a 4-layer stack of BN in Ab Ca Ac Ca stacking (stacking sequence read from the bottom up, capital letters denote anions) was studied in DFT (LDA) (remark: not checked against measurements), where its mean electrostatic potential at layer 2's atoms minus layer 1's (from the bottom) equals -128.9 mV, its mean electrostatic potential at layer 3's atoms minus layer 2's (from the bottom) equals -2.8 mV and its mean electrostatic potential at layer 4's atoms minus layer 3's (from the bottom) equals -17.0 mV.
Within optB86b-vdW, a 4-layer WS2 slab with the stacking sequence AbA-BaB-AbA-BaB (stacking sequence read from the bottom up, capital letters denote anions) (remark: not checked against measurements) is found to have a mean electrostatic potential at layer 2's atoms minus layer 1's (from the bottom) of 7.2 mV, a mean electrostatic potential at layer 3's atoms minus layer 2's (from the bottom) of 0.0 mV and a mean electrostatic potential at layer 4's atoms minus layer 3's (from the bottom) of -7.2 mV.
5-layer MoS2 with AbA BcB AbA CaC AbA stacking (stacking sequence read from the bottom up, capital letters denote anions) was studied in DFT (LDA) (remark: not checked against measurements), where its mean electrostatic potential at layer 2's atoms minus layer 1's (from the bottom) equals -66.4 mV, its mean electrostatic potential at layer 3's atoms minus layer 2's (from the bottom) equals 79.8 mV, its mean electrostatic potential at layer 4's atoms minus layer 3's (from the bottom) equals 81.1 mV and its mean electrostatic potential at layer 5's atoms minus layer 4's (from the bottom) equals -95.0 mV.
Within rev-vdW-DF2, 4 ML WSe2 with layer sequence (AbA)(BcB)(AbA)(BaB) (stacking sequence read from the bottom up, capital letters denote anions) (remark: not checked against measurements) is found to have a mean electrostatic potential at layer 2's atoms minus layer 1's (from the bottom) of -40.9 mV, a mean electrostatic potential at layer 3's atoms minus layer 2's (from the bottom) of 50.7 mV and a mean electrostatic potential at layer 4's atoms minus layer 3's (from the bottom) of -9.2 mV.